IrF* dissociation to Ir* and F* on Ir(111) at a preadsorbed Si coverage of 16.5 nm⁻², in-plane cell area 1.03 nm² | harmonic transition-state theory on r2SCAN+rVV10//rev-vdW-DF2 (remark: the same calculation in rev-vdW-DF2 missed its lab check on clean surfaces' barriers; the surface itself rearranges; the layer has a lower arrangement that the search missed; the barrier may be far too high, as the path may not begin at the reactant's lowest pose; counts from the reactant's rearranged layer; the top may be too high, as its layer is in a higher form than the reactant's; the layer is metastable) | log10 of the backward rate constant in site⁻¹ s⁻¹ at 300 °C and unit coverages: -5.9